gaseous SnOBr, name: bromooxotin | binary-encounter-Bethe (BEB) theory on G0W0 levels//ωB97X-D3(BJ) (remark: not checked against measurements) | E(σ_max) for electron-impact ionization: 64 eV
gaseous SbBr, name: antimony monobromide | binary-encounter-Bethe (BEB) theory on G0W0 levels//ωB97X-D3(BJ) (remark: not checked against measurements) | E(σ_max) for electron-impact ionization: 52 eV
gaseous AsMe3, name: trimethylarsine | binary-encounter-Bethe (BEB) theory on G0W0 levels//ωB97X-D3(BJ) (remark: not checked against measurements) | E(σ_max) for electron-impact ionization: 66 eV
gaseous [InI3]2, name: indium triiodide dimer | binary-encounter-Bethe (BEB) theory on G0W0 levels//ωB97X-D3(BJ) (remark: not checked against measurements) | E(σ_max) for electron-impact ionization: 56 eV
gaseous SnMeBr3, name: tribromo(methyl)tin | binary-encounter-Bethe (BEB) theory on G0W0 levels//ωB97X-D3(BJ) (remark: not checked against measurements) | E(σ_max) for electron-impact ionization: 61 eV
gaseous GeMe2(NH2)2, name: diaminodimethylgermane | binary-encounter-Bethe (BEB) theory on G0W0 levels//ωB97X-D3(BJ) (remark: not checked against measurements) | E(σ_max) for electron-impact ionization: 71 eV
gaseous SnMe3(NHMe), name: trimethyl(methylamido)tin | binary-encounter-Bethe (BEB) theory on G0W0 levels//ωB97X-D3(BJ) (remark: not checked against measurements) | E(σ_max) for electron-impact ionization: 68 eV